DFT (PBEsol) run on Hf2GaC in R-3m, (11-20) surface, 6.5 Å film finished: E_surf = 2.59 J m⁻²
EAM (force field) run on tetragonal Ta5W4Mo in P4/mmm, #123 finished: Hill shear modulus = 99.68 GPa, Young's modulus (Voigt–Reuss–Hill average) = 262.3 GPa, c11 = 343.7 GPa, c12 = 183.7 GPa, c13 = 184.1 GPa, c33 = 344.3 GPa
GW (G0W0 from r2SCAN) run on alpha-PbO2-type GeO2 in Pbcn, #60, substitutional B impurity at the Ge site, 1 in 8 finished: theoretical largest gap near EF = 2.159 eV, theoretical ε(lowest unoccupied) − ε(highest occupied) = 1.992 eV [experiment: undoped GeO2 (amorphous): optical gap = 5.63 eV]
DFT-LDA run on orthorhombic Y2InN in Cmcm, #63, (1 1 0) facet, 10.3 Å film finished: density of states N(E) averaged over approximately EF ± 0.2 eV = 0.654 states/eV per atom
rev-vdW-DF2 run on Sn2S3, ultrathin sheet finished: electron affinity (EA) = 4.79 eV
DFT (PBEsol) run on orthorhombic Sr2GeO4 in Ama2, #40, substitutional S impurity at the O site (site 1 of 3), 1 in 24 (remark: doubtful: the cells may differ in a second way, such as a distortion that only some of them made, so their differences needn't come from the stated change) finished: theoretical largest gap near EF = 3.163 eV, theoretical ε(lowest unoccupied) − ε(highest occupied) = 3.163 eV
BEEF-vdW run on monoclinic La2CrO6 in C2/c, #15, (0 0 1) facet, 16.0 Å film finished: VBM depth below vacuum = 5.42 eV
r2SCAN meta-GGA run on tetragonal ScCu4ZnAl2 in P4/mmm, #123, neutral Cu vacancy, 32-atom cell, from the pure elements finished: formation energy E_f = 0.45 eV
HSE03 run on monoclinic Hf2ZrSSe3Te2 in Cm, #8 finished: theoretical electronic band gap = 0.26 eV
r2SCAN+D3(BJ) run on monoclinic ZrS2I2 in C2/m, #12, ultrathin sheet, 2 layers finished: cleavage energy = 0.21 J m⁻²
BEEF-vdW run on tetragonal Ru2CuO6 in P4_2/mnm, #136, (1 0 0) facet, 6.7 Å film finished: density of states N(E) averaged over approximately EF ± 0.2 eV = 0.662 states/eV per atom
HSE06 hybrid DFT run on trigonal BaV2F6 in P-31m, #162, (11-20) facet, 11.0 Å film (remark: not the ground state) finished: VBM depth below vacuum = 4.45 eV
HSE06 hybrid DFT run on tetragonal La2Y4Sn3O2 in I4/mmm, #139, neutral O vacancy, 33-atom cell (remark: doubtful: the average over energy may be far from the value at the Fermi level itself, and can even change the other way) finished: density of states N(E) averaged over approximately EF ± 0.4 eV = 0.518 states/eV per atom
HSE06 hybrid DFT run on Ge9C in Cm, (010) surface, 5.8 Å film finished: density of states N(E) averaged over approximately EF ± 0.2 eV = 0.239 states/eV per atom
SevenNet-0 (machine-learned potential) run on tetragonal Zr5MnSb2 in I4/mcm, #140, (1 0 1) facet, 12.2 Å film finished: E_surf = 1.29 J m⁻²
r2SCAN meta-GGA run on trigonal BaSrPd2Ga2 in P-3m1, #164 finished: lattice constant a = 4.396 angstrom, lattice parameter c = 9.234 angstrom
PET-OMat-S (machine-learned potential) run on orthorhombic La4PtNiPd2 in Pmm2, #25 finished: transverse acoustic velocity vT in polycrystalline form = 1.287 km s⁻¹, θD^el = 148.2 K
r2SCAN+rVV10 run on tetragonal VMnIr2 in P4/mmm, #123, substitutional Ni impurity at the Ir site, 1 in 16 (remark: doubtful) finished: density of states N(E) averaged over approximately EF ± 0.4 eV = 0.821 states/eV per atom, electron spin polarization in an energy window around EF = -32.84 %, net spin magnetisation per cell = 15.34 μB, max. atomic spin moment ms = 3.227 μB
HSE06 hybrid DFT run on monoclinic Ga3AlBAs5 in Cm, #8 finished: formation energy from the elements = -0.33 eV atom⁻¹
MACE-MPA-0 (machine-learned potential) run on Pt3Pd2Cu in P-3m1, (10-10) surface, 7.1 Å film finished: E_surf = 1.77 J m⁻²
r2SCAN meta-GGA run on orthorhombic NiVO4 in Imma, #74, substitutional W impurity at the vanadium site, 1 in 6 finished: lattice constant a = 5.753 angstrom, cell parameter along the b axis = 6.145 angstrom, lattice parameter c = 6.739 angstrom, doped-site bond distance d_avg, averaged over the 6 nearest neighbours = 1.927 angstrom, per-atom volume change ΔV/V0 = 1.665 %
BEEF-vdW run on tetragonal MgRuCo2C in P4/mmm, #123 finished: density of states N(E) averaged over approximately EF ± 0.4 eV = 0.951 states/eV per atom, electron spin polarization in an energy window around EF = -42.26 %, max. atomic spin moment ms = 0.879 μB
r2SCAN meta-GGA run on orthorhombic Zr3GeSi in Cmmm, #65 finished: lattice constant a = 10.11 angstrom, cell parameter along the b axis = 10.14 angstrom, lattice parameter c = 3.729 angstrom, theoretical density = 6.509 g/cm^3, average nearest-neighbor distance ⟨dNN⟩ = 2.683 angstrom, avg. distance from Ge to its 9 NNs = 2.809 angstrom
DFT (PBEsol) run on tetragonal RbCaCl3 in I4/mcm, #140, (1 0 0) facet, 14.7 Å film finished: E_surf = 0.26 J m⁻²